{"compound": "t-zirconia", "system": "Be_Zr defect", "method": "DD-RSH-CAM", "shortest Be–O bond length, q = +2 [Å]": 1.60, "Be dopant offset from the lattice site at q = +2 [Å]": 0.69}